Computed values

K replacing Au at the Σ7 (321)[-111] symmetrical tilt grain boundary in face-centred cubic Au (coverage of 1 K per 0.32 nm² of grain boundary, loaded in tension perpendicular to the boundary at 0 K without Poisson contraction, 44-site bicrystal supercell with a smallest lateral dimension of 5.1 Å and boundaries separated by 12 Å, strain referenced to the pristine bicrystal's length) was studied in DFT (r2SCAN), where its length of the Au–Au bond that lengthens most under the load, at 0% strain equals 3.16 Å and its r_void (largest void, to the closest nucleus) at 0% applied strain equals 2.2 Å.